RPBE gives the coincidence interface of Rh(111) with Al-terminated α-Al2O3(0001) (matched at 3:1 surface cells, rotated by 30°, Al2O3 strained by -2.2% and -2.2%) (remark: not checked against measurements; an idealized interface) a W_sep for cleavage within the Rh, interfacial Rh layer left on the interface of 3.85 J/m².

r2SCAN gives the coincidence interface of Rh(111) with TiN(001) (16:11 coincidence cell, rotation angle 4.3°, TiN strained by 2.4% and -0.8%) (remark: not checked against measurements; an idealized interface) a W_sep for cleavage within the Rh, interfacial Rh layer left on the interface of 3.82 J/m².